Simulation summary

harmonic transition-state theory on RPBE//rev-vdW-DF2 gives the reaction RhCp(CO)2* → RhCp(CO)* + CO* on Rh(111) precovered with 5.7 CO per nm² (1.57 nm² cell) (remark: may be too fast, as any rise to the separated fragments isn't counted) a 200 °C forward rate constant, log10(k/s⁻¹) of 12.6, a 300 °C forward rate constant, log10(k/s⁻¹) of 12.6, a 400 °C forward rate constant, log10(k/s⁻¹) of 12.6 and a log10 of the reactive sticking coefficient at 300 °C, neglecting site blocking by the layer of 0.0.
harmonic transition-state theory on RPBE//rev-vdW-DF2 gives the reaction SiH4* + F* → SiH3* + HF* on Mo(321) precovered with 10.8 F per nm² (1.11 nm² cell) (remark: the layer rearranges into a higher form than its reference, and a lower one may exist; an adsorbed state may be short-lived; it may split as it lands) a log₁₀(k_1/s⁻¹), forward step, per site with θ = 1 for each adsorbed reactant, T = 200 °C of -0.7, a log₁₀(k_1/s⁻¹), forward step, per site with θ = 1 for each adsorbed reactant, T = 300 °C of 1.9 and a log₁₀(k_1/s⁻¹), forward step, per site with θ = 1 for each adsorbed reactant, T = 400 °C of 3.7.
harmonic transition-state theory on optB88-vdW//rev-vdW-DF2 predicts that the reaction CH3OH* → CH3* + OH* on Ru(0001) precovered with 2.9 tmm per nm² (1.02 nm² cell, tmm: trimethylenemethane) (remark: the same calculation in rev-vdW-DF2 missed its lab check on clean surfaces' barriers; a lower path, on which other bonds change too, may exist; only an estimate, as no saddle converged) has a 200 °C forward rate constant, log10(k/s⁻¹) of -8.3, a 300 °C forward rate constant, log10(k/s⁻¹) of -5.0, a 400 °C forward rate constant, log10(k/s⁻¹) of -2.6, a log10 of the reverse rate coefficient in s⁻¹ per surface site at 300 °C, for unit coverages of the reacting species of -6.9 and a log10 of the reactive sticking coefficient at 300 °C, neglecting site blocking by the layer of -17.2.